Task: estimate the DFT-r2SCAN result for Y$_4$InN$_5$ (space group R$\bar{3}$m).
Answer: average electron effective mass 0.35 m0

Task: estimate the DFT-PBE result for cubic LaAlO3 (space group Pm-3m) (-0.5% biaxial strain in the (001) plane).
Answer: average electron effective mass 0.55 m0

Task: estimate the r²SCAN+SOC result for Y$_2$Ge$_2$Te$_5$ (space group P$\bar{3}$m1).
Answer: average electron effective mass 0.23 m0

Q: What does DFT-PBEsol give for GeSn$_2$N$_4$ (space group P2$_1$/m) (under uniaxial strain of +3% in the [001] direction, other dimensions fixed) (remark: doubtful: the gap is so narrow that the bands may be inverted)?
A: The average electron effective mass is 0.10 m0.

Q: What does rev-vdW-DF2 give for ordered InSe$_{0.75}$S$_{0.25}$ (space group Cm)?
A: The average electron effective mass is 0.07 m0.

Q: What does DFT-PBEsol give for Ga$_3$PAs$_2$ (space group Imm2)?
A: The average electron effective mass is 0.05 m0.

Q: What does DFT (LDA) give for BN (space group P-6m2) (+1.5% biaxial strain in the (0001) plane) (remark: doubtful: the k-points may have missed a band edge, or a crossing of bands)?
A: The average electron effective mass is 0.74 m0.

Q: What does r²SCAN+D3(BJ)-ATM give for KLiAu2S2 (space group Amm2)?
A: The average electron effective mass is 0.43 m0.

Q: What does GLLB-SC give for Cu4ICl3 (space group P-43m) (-3% biaxial strain in the (111) plane, other dimensions held)?
A: The average electron effective mass is 0.27 m0.

Q: What does rSCAN give for ordered Ge$_{2.5}$Si$_{0.5}$N$_4$ (space group R$\bar{3}$m) (under uniaxial strain of -3.6% in the [1$\bar{1}$00] direction)?
A: The average electron effective mass is 0.36 m0.

Task: estimate the DFT-PBE result for cubic RbPbCl$_3$.
Answer: average electron effective mass 0.28 m0

Task: estimate the DFT (LDA) result for ordered Al$_{0.5}$In$_{1.5}$O$_3$ (space group R$\bar{3}$).
Answer: average electron effective mass 0.22 m0

Q: What does DFT-PBEsol give for orthorhombic GeS (space group Pnma) ((100)-plane biaxial strain: +3%, cell clamped out of plane)?
A: The average electron effective mass is 0.30 m0.

Q: What does DFT-PBEsol give for theta-Al$_2$O$_3$ ((001)-plane biaxial strain: -3%, cell clamped out of plane)?
A: The average electron effective mass is 0.40 m0.

Task: estimate the DFT-PBE result for Cd$_7$S$_3$Se$_2$Te$_2$ (space group Imm2) ((010)-plane biaxial strain: +1%, cell clamped out of plane).
Answer: average electron effective mass 0.06 m0

When Si3N4 (amorphous) is measured, the electron mass is 0.5 m_e (film, approximate value).
Q: What does DFT-PBEsol give for beta-Si3N4 (space group P63/m) (-2% biaxial strain in the (0001) plane) (remark: doubtful)?
A: The average electron effective mass is 0.49 m0.

Q: What does DFT-PBEsol give for Zr3SiO8 (space group P2/m)?
A: The average electron effective mass is 0.68 m0.

Task: estimate the DFT-PBEsol result for GeSi3O8 (space group C2/m) (at 2 GPa).
Answer: average electron effective mass 0.45 m0

Q: What does GLLB-SC give for InGa3P4 (space group Cm) (+1.2% biaxial strain in the (100) plane)?
A: The average electron effective mass is 0.15 m0.

Q: What does DFT-PBE give for SrCaTi2O6 (space group P4/mmm) (on the lattice of BaCaTi2O6)?
A: The average electron effective mass is 0.59 m0.

Experimentally, unstrained BP (zincblende, F-43m) has an electron mass of 0.67 m_e (300 K).
Q: What does GFN1-xTB (tight binding) give for BP (space group P$\bar{6}$m2) (+2% (0001) biaxial strain) (remark: doubtful)?
A: The average electron effective mass is 0.75 m0.

Q: What does TPSS give for vacancy-ordered double perovskite Cs$_2$TiCl$_6$?
A: The average electron effective mass is 3.09 m0.

Task: estimate the DFT-r2SCAN result for monoclinic K$_2$SnCl$_6$ (+0.8% (010) biaxial strain).
Answer: average electron effective mass 0.77 m0

In the lab, AgBr (Fm-3m) shows an electron mass of 0.288 m_e (rocksalt, polaron mass, cyclotron resonance).
Task: estimate the DFT (LDA) result for bromargyrite (AgBr).
Answer: average electron effective mass 0.18 m0